Computed values

| formula | symmetry | functional | remark | mixing energy relative to P and As in the Cmce structure [meV atom⁻¹] |
|---|---|---|---|---|
| AsP7 | P1 | PBEsol+D3(BJ) | doubtful: it includes the strain energy of another functional's geometry | 14.24 |